Calculated properties

rev-vdW-DF2 gives the reaction SiClOC(CH3)(CHC(CH3)(O))* → SiOC(CH3)(CHC(CH3)(O))* + Cl* on Si-terminated PtSi(011) (axes b < a < c) a Si-Cl distance in the transition state (breaking bond) of 2.74 Å, a magnitude of the transition state's imaginary frequency (rigid slab) of 78 cm-1, a net Bader charge on the adsorbate in the transition state of -1.03 e and a zero-point correction to the forward barrier of -0.02 eV. rev-vdW-DF2 gives the Cl-transfer step from adsorbed SiCl₂(CH₃)₂ to the Cu(111) surface, SiCl₂(CH₃)₂* → SiCl(CH₃)₂* + Cl* a Si-Cl distance in the transition state (breaking bond) of 2.22 Å, a magnitude of the transition state's imaginary frequency (rigid slab) of 142 cm-1, a net Bader charge on the adsorbate in the transition state of -0.17 e and a zero-point correction to the forward barrier of -0.02 eV. rev-vdW-DF2 predicts that the SiCl₃I* → SiCl₂I* + Cl* step on the Si-terminated RhSi(011) slab (MnP prototype, axes b < a < c) (remark: further bonds break past the saddle) has a Si-Cl distance in the transition state (breaking bond) of 2.30 Å, a magnitude of the transition state's imaginary frequency (rigid slab) of 37 cm-1, a net Bader charge on the adsorbate in the transition state of -0.46 e and a zero-point correction to the forward barrier of -0.04 eV. rev-vdW-DF2 gives the surface dissociation step SiCl₂CH₂CHCH₂* + * → SiClCH₂CHCH₂* + Cl* on Ni/Si-terminated NiSi(111) a Si-Cl distance in the transition state (breaking bond) of 2.81 Å, a magnitude of the transition state's imaginary frequency (rigid slab) of 81 cm-1, a net Bader charge on the adsorbate in the transition state of -1.41 e and a zero-point correction to the forward barrier of -0.02 eV. rev-vdW-DF2 gives the reaction SiH3Cl* → SiH3* + Cl* on Si-terminated Mo5Si3(110) (remark: a lower path, on which other bonds change too, may exist; it probably has a faster way to split) a Si-Cl distance in the transition state (breaking bond) of 2.84 Å, a magnitude of the transition state's imaginary frequency (rigid slab) of 167 cm-1, a net Bader charge on the adsorbate in the transition state of -0.73 e and a zero-point correction to the forward barrier of -0.03 eV. rev-vdW-DF2 gives the Cl-transfer step from adsorbed SiCl₂ to the W(110) surface, SiCl₂* → SiCl* + Cl* (remark: further bonds break past the saddle) a Si-Cl distance in the transition state (breaking bond) of 2.55 Å, a magnitude of the transition state's imaginary frequency (rigid slab) of 118 cm-1, a net Bader charge on the adsorbate in the transition state of -0.76 e and a zero-point correction to the forward barrier of -0.01 eV. rev-vdW-DF2 gives SiCl₂CH₃* dissociation to SiClCH₃* + Cl* over the Ru/Si-terminated CsCl-type RuSi(110) slab a Si-Cl distance in the transition state (breaking bond) of 2.77 Å, a magnitude of the transition state's imaginary frequency (rigid slab) of 81 cm-1, a net Bader charge on the adsorbate in the transition state of -0.13 e and a zero-point correction to the forward barrier of -0.02 eV. rev-vdW-DF2 gives splitting of chemisorbed SiCl₂N(CH₃)₂ into adsorbed SiClN(CH₃)₂ and a chlorine adatom on Si-terminated MoSi₂(112) with the tetragonal structure a Si-Cl distance in the transition state (breaking bond) of 2.43 Å, a magnitude of the transition state's imaginary frequency (rigid slab) of 59 cm-1, a net Bader charge on the adsorbate in the transition state of -0.61 e and a zero-point correction to the forward barrier of -0.03 eV. rev-vdW-DF2 predicts that the elementary step *SiCl₃N(C(CH₃)(NCH₃))(CH₃) → *SiCl₂N(C(CH₃)(NCH₃))(CH₃) + *Cl over CoSi₂(111) (Si-terminated) (remark: the saddle is mainly another motion than the bond's breaking) has a Si-Cl distance in the transition state (breaking bond) of 2.19 Å, a magnitude of the transition state's imaginary frequency (rigid slab) of 30 cm-1, a net Bader charge on the adsorbate in the transition state of -0.67 e and a zero-point correction to the forward barrier of -0.04 eV. rev-vdW-DF2 gives the reaction SiHCl3* → SiHCl2* + Cl* on Si-terminated tetragonal WSi2(112) a Si-Cl distance in the transition state (breaking bond) of 2.20 Å, a magnitude of the transition state's imaginary frequency (rigid slab) of 58 cm-1, a net Bader charge on the adsorbate in the transition state of -0.36 e and a zero-point correction to the forward barrier of -0.03 eV. rev-vdW-DF2 gives Cl loss from SiClN(C(CH₃)(NCH(CH₃)₂))(CH(CH₃)₂)* to give SiN(C(CH₃)(NCH(CH₃)₂))(CH(CH₃)₂)* + Cl* on CoSi(100) (Co/Si-terminated) a Si-Cl distance in the transition state (breaking bond) of 2.94 Å, a magnitude of the transition state's imaginary frequency (rigid slab) of 61 cm-1, a net Bader charge on the adsorbate in the transition state of -0.30 e and a zero-point correction to the forward barrier of 0.01 eV. rev-vdW-DF2 gives Si₂Cl₆* → SiCl₂SiCl₃* + Cl* on C49 TiSi₂(021) (Si-terminated, a < c < b setting) a Si-Cl distance in the transition state (breaking bond) of 2.29 Å, a magnitude of the transition state's imaginary frequency (rigid slab) of 41 cm-1, a net Bader charge on the adsorbate in the transition state of -0.44 e and a zero-point correction to the forward barrier of -0.03 eV. rev-vdW-DF2 predicts that the reaction SiH2Cl* → SiH2* + Cl* on Mo(321) (remark: further bonds break past the saddle) has a Si-Cl distance in the transition state (breaking bond) of 2.64 Å, a magnitude of the transition state's imaginary frequency (rigid slab) of 113 cm-1, a net Bader charge on the adsorbate in the transition state of -0.93 e and a zero-point correction to the forward barrier of -0.04 eV. rev-vdW-DF2 gives the reaction SiCl2CH3* → SiClCH3* + Cl* on Si-terminated ZrSi2(021) (axes c < a < b) (remark: the barrier may be too low, as DFT didn't follow the whole path) a Si-Cl distance in the transition state (breaking bond) of 2.72 Å, a magnitude of the transition state's imaginary frequency (rigid slab) of 41 cm-1, a net Bader charge on the adsorbate in the transition state of -0.63 e and a zero-point correction to the forward barrier of -0.04 eV. rev-vdW-DF2 predicts that the elementary step SiCl₃I* → SiCl₂I* + Cl* on the Si-terminated (210) surface of TiSi (cell with b < c < a) (remark: DFT didn't follow the whole path) has a Si-Cl distance in the transition state (breaking bond) of 2.12 Å, a magnitude of the transition state's imaginary frequency (rigid slab) of 65 cm-1, a net Bader charge on the adsorbate in the transition state of -0.23 e and a zero-point correction to the forward barrier of -0.02 eV. rev-vdW-DF2 predicts that cleavage of a bond to Cl in SiCl₃OCH(CH₂N(CH₃)₂)(CH₃)* forming SiCl₂OCH(CH₂N(CH₃)₂)(CH₃)* and Cl* on δ-Ni₂Si(100) with Ni termination (lattice constants b < a < c) (remark: it probably has a faster way to split; DFT didn't follow the whole path) has a Si-Cl distance in the transition state (breaking bond) of 2.52 Å, a magnitude of the transition state's imaginary frequency (rigid slab) of 56 cm-1, a net Bader charge on the adsorbate in the transition state of -0.44 e and a zero-point correction to the forward barrier of -0.02 eV.